We ran PET-OMAD-S (machine-learned potential) on the magnesium cadmium zinc selenide MgCdZn4Se6 (P3m1) (remark: without LO-TO splitting) and found that its maximum zone-center phonon frequency (no LO-TO splitting) is 318 cm-1.
We ran SCAN on YbFCl (P4/nmm) (remark: 4f levels left out) and found that its computed minimum vertical band gap is 6.494 eV.
We ran r2SCAN meta-GGA on Y2CoNi4Si3 (P-4m2) and found that its volume is 14.7 Å3/atom.
We ran r2SCAN meta-GGA on titanite-type CaGe2O5 (C2/c) and found that its minimum first-shell coordination distance d_min of O is 1.755 Å and its largest O–ligand distance in the first coordination shell is 1.946 Å.